1. rhombohedral Cd2SSe (R3m, No. 160), neutral antisite Se on the S sublattice (site 4 of 4), relative to the pure elements, supercell of 48 atoms: HSE06 (remark: doubtful: it includes the strain energy of another functional's geometry) energy of formation -0.02 eV
2. trigonal Zn8SeTe7 (P3m1, No. 156), neutral vacant Te site (site 2 of 7), relative to the pure elements, supercell of 48 atoms: r2SCAN energy of formation 3.41 eV